First-principles data

| Formula | Symmetry | System | Method | Remark | Result | experiment |
|---|---|---|---|---|---|---|
| chalcopyrite ZnGeP2 | I-42d | +1.5% uniaxial strain along [001] | GGA-PBEsol | - | static dielectric constant κ 13.9 | unstrained ZnGeP2 (chalcopyrite, I-42d): static permittivity = 11.48 |
| löllingite-type RuAs₂ | - | +1.5% [010] uniaxial strain | GGA-PBEsol | without LO-TO splitting | top zone-centre optical mode 299 cm⁻¹ | - |
| orthorhombic ordered Ga₀.₅Al₀.₅N | #31 | - | GW (G0W0 from PBEsol) | - | computed band gap 4.37 eV | - |
| tetragonal CoNi₂Si₆ | #139 | - | PET-OMAD-S (machine-learned potential) | - | atomic volume 12.8 Å3/atom | - |
| 1T-TaS₂ | - | -0.5% [11̄00] uniaxial strain | DFT-LDA | - | softest optical mode frequency at q = 0 (negative if unstable) 231.8 cm⁻¹ | - |
| rhombohedral AuGaPAs | #160 | - | GGA-PBE | - | theoretical density 6.847 g/cc; mean nearest-neighbor separation 2.425 Å; lattice parameter a 3.878 Å; cell length c 20.81 Å; ⟨d⟩ from the Au site to its 4 NNs 2.514 Å | - |
| tetragonal HgTl₂Te₄ | #82 | - | r²SCAN | - | formation energy per atom -0.16 eV atom⁻¹ | - |
| KAgI2 | P-3m1 | - | GGA-PBEsol | without LO-TO splitting | top zone-centre optical mode 133 cm⁻¹ | - |
| hexagonal Mn₃Fe₃Pb₂ | #187 | at the lattice parameters of Mn₃Fe₃Sn₂ | DFT-LDA | - | net spin moment 1.30 Bohr magnetons per atom | - |
| orthorhombic Ba₁₀InAl₁₀Bi | #25 | - | GGA-PBEsol | - | formation energy per atom -0.38 eV atom⁻¹ | - |
| hexagonal InS | #186 | - | HSE | - | computed smallest valence-to-conduction band gap at the same k-point 1.609 eV | InS (β, orthorhombic): smallest direct gap = 2.58 eV |
| tetragonal Y₃Si₆N₁₁ | #100 | ε_biax = +1.5% in the (001) plane | r²SCAN | - | directional harmonic mean hole mass ⟨1/mh*⟩⁻¹ 1.699 m_e; strain energy Es 6.097 meV atom⁻¹; average in-plane stress (tensile positive) 5.703 GPa | - |
| cubic CuCo₅Te₈ | #216 | - | vdW-DF-C09 | - | DOS near EF (about ±0.4 eV) 0.570 states/eV per atom | - |
| monoclinic In₂P₃ | #12 | - | GGA-PBEsol | - | formation energy per atom 0.09 eV atom⁻¹ | - |
| monoclinic ordered In₀.₇₅Ga₀.₂₅N | #8 | +2.4% biaxial strain in (001), no Poisson relaxation | GFN1-xTB (tight binding) | - | strain energy Es 10.25 meV atom⁻¹; average in-plane stress (tensile positive) 4.003 GPa | - |
| Tl₂O | - | 2D slab, biaxial in-plane strain ε = -3% | HSE06@PBE | - | computed band gap 1.25 eV | - |
| trigonal ScGe₂SbTe₅ | #156 | ε_biax = +1% in the (0001) plane | r²SCAN | - | computed smallest valence-to-conduction band gap at the same k-point 0.359 eV | - |
| Sn4S2SeTe | - | sheet | GGA-PBE | - | directional harmonic mean hole mass ⟨1/mh*⟩⁻¹ 0.259 m_e | - |
| NbNiSi | F-43m | - | PET-OMat-S (machine-learned potential) | without LO-TO splitting | top zone-centre optical mode 296 cm⁻¹ | - |
| tetragonal BiAsO₄ | #115 | - | PET-OMAD-S (machine-learned potential) | without LO-TO splitting | top zone-centre optical mode 569 cm⁻¹ | - |
| hexagonal ordered InSe₀.₅S₀.₅ | #187 | - | PBE+D3(BJ) | - | atomic volume 27.4 Å3/atom | - |
| orthorhombic HfTi₂VO₈ | #65 | ε_biax = -1.6% in the (010) plane | DFT-LDA | - | distance from V to its farthest first-shell neighbor 1.954 Å; εzz (z normal to the (010) plane) 0.557 % | - |
| RuNiGe2 | P21 | +0.5% biaxial strain in the (010) plane | PET-MAD-S 1.6 (machine-learned potential) | - | atomic volume 13.5 Å3/atom | - |
| cubic CsBiO₃ | #221 | -1.6% [001] uniaxial strain | revPBE+D3(BJ) | doubtful | DOS near EF (about ±0.2 eV) 0.560 states/eV per atom | - |